compound & system & functional & remark & result \\
\hline
Si→In substitution at the ScSi(010)/Si(001) junction interface & 0.42×10¹⁴ per cm² & r2SCAN & a nearly equal site gives another shift; the reference site may not be converged; an idealized interface; this method failed its lab check & energy of segregation from the silicon interior to the interface -0.71 eV; ΔE$_{seg}$ (ScSi bulk → interface) -0.86 eV \\
C_Si at the graded SiO$_2$/Si(001) interface & 0.42×10¹⁴ per cm² & r2SCAN & an idealized interface; this method failed its lab check & energy of segregation from the silicon interior to the interface -0.70 eV; electron potential energy step due to the dopant, SiO$_2$ side minus Si side -0.02 eV \\
indium replacing silicon at the interface between PtSi(001) and Si(001) & 0.84×10¹⁴ per cm² & HSE06 & an idealized interface; the same calculation in r2SCAN failed its lab check & energy of segregation from the silicon interior to the interface -1.95 eV; ΔE$_{seg}$ (PtSi bulk → interface) -0.50 eV; relative solute energy in bulk PtSi (solute in bulk Si taken as zero) -1.45 eV; change in n-type Schottky barrier height (doped − undoped) -0.07 eV \\
Pt substituting for Ti at the TiN(001)/Si(001) interface & 1.35×10¹⁴ per cm² & HSE06 & the contact is strongly strained; an idealized interface; the same calculation in r2SCAN failed its lab check & ΔE$_{seg}$ (TiN bulk → interface) -4.35 eV \\